Simulation summary

[PBEsol] In3Sc2AlN6 (indium scandium aluminum nitride) (space group P31m, no. 157): computed smallest direct gap = 1.550 eV
[HSE06] TiSiO4 (space group F-43m, no. 216): computed smallest direct gap = 6.117 eV
[WC] HfSiC2 (space group R3m, no. 160), (0001)-plane biaxial strain: +0.75%: computed smallest direct gap = 1.244 eV
[HSE06@PBE] GaTe (gallium telluride), atomically thin sheet: computed smallest direct gap = 2.026 eV
[PBE] Hf3Si3N8 (space group R3, no. 146), uniaxial [0001] strain of +2.25%, laterally clamped: computed smallest direct gap = 2.728 eV
[r2SCAN+rVV10] Mo2S3Se (space group Cm, no. 8): computed smallest direct gap = 1.592 eV
[r2SCAN] NaH2OCl (space group Cmcm, no. 63), at 4.5 GPa: computed smallest direct gap = 6.394 eV
[PBEsol+D3(BJ)] Al2Se2ClBr (space group Pmm2, no. 25), (001)-plane biaxial strain: +1.2%: computed smallest direct gap = 1.381 eV